SnZr2C MAX phase / r2SCAN meta-GGA / average volume per atom 18.1 Å3/atom
Ni12MnSb3 in No. 123 / r2SCAN meta-GGA / average volume per atom 12.2 Å3/atom
Sc5UC5 in No. 12 / r2SCAN meta-GGA / average volume per atom 14.7 Å3/atom
Rh2Hf3C2 in No. 139 / r2SCAN meta-GGA / average volume per atom 14.2 Å3/atom